Calculated properties

Q: What does r2SCAN+rVV10 with HSE06 band edges give for the point defect I_Te in monoclinic MgBe2Te3 in Cc (4a position with (x, y, z) = (0.36, 0.4, 0.1))?
A: The emission width at 300 K (hole capture at charge 0) is 0.51 eV.

Q: What does r2SCAN with HSE06 band edges give for the point defect Cl_O in thoreaulite (SnTa2O6) (Wyckoff position 8f (0.07, 0.08, 0.59))?
A: The emission width at 300 K (hole capture at charge 0) is 0.61 eV.

Q: What does r2SCAN with HSE06 band edges give for the point defect v_O in cubic ordered Sr0.25Ca0.75O in Pm-3m (3d site at (0.5, 0, 0)) (remark: further charges may be stable)?
A: The emission width at 300 K (electron capture at charge +2) is 0.55 eV.

Q: What does r2SCAN with HSE06 band edges give for the point defect Ga_Ag in tetragonal AGGS (AgGaGeS4) in I-4 (remark: further charges may be stable)?
A: The emission width at 300 K (hole capture at charge +1) is 0.49 eV.

Q: What does r2SCAN with HSE06 band edges give for the point defect v_O in triclinic ordered Hf0.25Ti0.75O2 in P-1 (Wyckoff site 2i, x = 0.42, y = 0.63, z = 0.65) (remark: further charges may be stable)?
A: The emission width at 300 K (hole capture at charge +1) is 0.43 eV.

Q: What does r2SCAN with HSE06 band edges give for the point defect v_Dy in tetragonal DyBi2O4I in P4/mmm?
A: The emission width at 300 K (electron capture at charge -2) is 0.55 eV.

Task: estimate the r2SCAN+rVV10 with HSE06 band edges result for the point defect v_Se in zinc-blende magnesium selenide.
Answer: emission width at 300 K (hole capture at charge +1) 0.60 eV

Task: estimate the r2SCAN with HSE06 band edges result for the point defect v_C in hexagonal Al3BC3 in P6_3cm (6c site (0.33, 0, 0.02)) (remark: further charges may be stable).
Answer: emission width at 300 K (hole capture at charge +1) 0.38 eV

Q: What does r2SCAN with HSE06 band edges give for the point defect C_N in tetragonal CaMg3SiN4 in I4_1/a (Wyckoff position 16f (0.05, 0.43, 0.7))?
A: The emission width at 300 K (electron capture at charge 0) is 0.57 eV.

Q: What does r2SCAN with HSE06 band edges give for S on F's site in YInF6 in Fm-3m (remark: further charges may be stable)?
A: The emission width at 300 K (hole capture at charge -1) is 0.73 eV.

Task: estimate the r2SCAN with HSE06 band edges result for Si on Al's site in LiAlSi2O6 in C2/c.
Answer: emission width at 300 K (hole capture at charge -1) 0.93 eV

Task: estimate the r2SCAN with HSE06 band edges result for Ga on La's site in SrLaGaO4 in I4mm.
Answer: emission width at 300 K (electron capture at charge +1) 0.61 eV